Simulation summary

a-InGaZnO$_{4}$, O atom (bonded to 3 In and 1 Ga; to 2 In and 1 Ga without the defect; 3.14 Å from the defect) at an O vacancy holding two H (charge 0; as one H on metal and a hydroxyl; the missing O was bonded to 3 In; nearest metals In at 2.0 Å, In at 2.1 Å, In at 2.3 Å, Zn at 3.0 Å and Zn at 3.2 Å) / DFT-r2SCAN (remark: such values missed their lab check; a learned potential made the glass; it may ionize in a larger cell; includes a lasting rearrangement of the glass) / ¹⁷O NMR quadrupolar coupling parameter C_Q -1.65 MHz / quadrupolar asymmetry 0.78